First-principles data

Calculations on Pt on Mg's site in MgO in Fm-3m (charge 0, spin 1, about Oh symmetry, nucleus: Pt with 6 O at 2.23 Å, part of the defect and with the most spin) with PBEsol on HSE06 geometries (remark: transition-metal guests' couplings missed their lab check; much of the isotropic part may be the PAW potential's error; the orbital term is left out, and may be large) yield an A_iso(¹⁹⁵Pt) of -1080 MHz.

With DD-PBE0 on HSE06 geometries, we obtain for Pt_{In} in ZB InP (charge +1, spin 1, about Cs symmetry, nucleus: Pt with 4 P at 2.32 to 2.36 Å, part of the defect and with the most spin) (remark: transition-metal guests' couplings missed their lab check; the ground state is unsure; much of the isotropic part may be the PAW potential's error; the orbital term is left out, and may be large) an A_iso(¹⁹⁵Pt) of -419 MHz.